Task: estimate the r2SCAN result for the B–vacancy complex in Hf [P6_3/mmc] (B at a site neighboring 6 Hf).
Answer: smallest ħω of the three localized B modes in a rigid host lattice 69 meV, energy quantum of the second-highest of the three localised boron vibrations with the host held fixed 73 meV and energy of the highest of the three local vibrational modes of B in a frozen host lattice 75 meV

Q: What does r2SCAN give for a Ga atom (neighbours O at 1.89, 1.93, 1.98, 1.99 and 2.00 Å; nearest metal Ga at 2.86 Å; 2.42 Å from the defect) at interstitial H (charge +1; as a hydroxyl; nearest metals Ga at 2.4 Å, In at 2.8 Å, Ga at 2.8 Å, Ga at 3.0 Å and In at 3.1 Å) in amorphous In-Ga-Zn-O (In:Ga:Zn = 1:4:1) (remark: not checked against measurements; a learned potential made the glass; without the cell's charged background, about 0.2 eV higher per unit of positive charge; with the core hole its sign may differ)?
A: The initial-state ΔBE(Ga 1s) vs. the Ga mean in the defect-free film is 0.22 eV and the Ga 1s binding energy shift in the initial-state approximation, relative to the same atom without the defect is 0.26 eV.

Q: What does PBEsol on HSE06 geometries give for a Ta–Al defect pair (Ta(Hf)–Al(Hf)) in ordered Hf0.5Zr0.5O2 [Pc] (polar orthorhombic phase, Hf and Zr in alternate (001) planes, charge +1, spin 1/2, about C1 symmetry, nucleus: Hf with 7 O at 2.02 to 2.47 Å, 2.47 Å from the atom with the most spin)?
A: The Voronoi spin population of the atom is -0.005 electrons.

Q: What does RPBE give for the Br interstitial in Ni [Fm-3m] (ferromagnetic state, in equilibrium with 1 bar HBr and 1 bar H2, in the absence of compound formation) (remark: not checked against measurements; the small cell strains the interstitial, raising its energy)?
A: The log₁₀ solubility of Br (Br/host atomic ratio) at 100 °C is -95.7, the log₁₀ solubility of Br (Br/host atomic ratio) at 400 °C is -55.1 and the log₁₀ solubility of Br (Br/host atomic ratio) at 800 °C is -36.1.

Task: estimate the harmonic transition-state theory on rev-vdW-DF2 result for the reaction Rh(CH3C(O)CHC(CH2)O)(acac)2* → Rh(acac)2* + CH3C(O)CHC(CH2)O* on Rh(100) (acac: acetylacetonate) (remark: this method missed its lab check on barriers; close to its periodic image, so may depend on the cell's size; the barrier may be too low, as DFT didn't follow the whole path).
Answer: log10 of the forward rate constant in s⁻¹ at 200 °C 2.9, log10 of the forward rate constant in s⁻¹ at 300 °C 4.7, log10 of the forward rate constant in s⁻¹ at 400 °C 5.9 and common logarithm of the rate constant of the back reaction in s⁻¹ per site, at 300 °C and unit coverages 2.5

Task: estimate the r2SCAN+rVV10 result for N2O on a-HfO2 with 6.7 F per nm² (undissociated, 0.84 molecules/nm²) (remark: not checked against measurements; one small patch, and a learned potential made the glass; the surface is metastable, as it has a lower form).
Answer: binding energy to the surface (negative if bound) -0.60 eV

Q: What does HSE06 on r2SCAN geometries give for an O atom (bonded to 3 In and 1 Zn; 2.70 Å from the defect) at an O vacancy with one H 2.5 Å away (charge -1; as H on metal; the missing O was bonded to 2 In and 2 Zn; the metals nearest to the vacant site are In at 1.6 Å, In at 1.9 Å, In at 2.5 Å, Zn at 2.5 Å and Zn at 2.8 Å) in amorphous In-Ga-Zn-O (In:Ga:Zn = 5:1:6) (remark: such values missed their lab check; a learned potential made the glass; it may ionize in a larger cell; metals trap two of the electrons, and in HSE06 such forms are almost never as stable as charge +1; includes a lasting rearrangement of the glass)?
A: The ¹⁷O C_Q is 3.43 MHz.

Task: estimate the HISS result for O_i near the SiO2/Si0.75Ge0.25(110) interface, Si0.75Ge0.25 strained to Si (0.6 Å into the Si0.75Ge0.25 from interface 1, bonded to 2 Si at charge 0, Fermi level at the VBM of Si0.75Ge0.25, against O2 molecules) (remark: one site in one model; not checked against measurements).
Answer: defect formation energy E_f for q = 0 -3.22 eV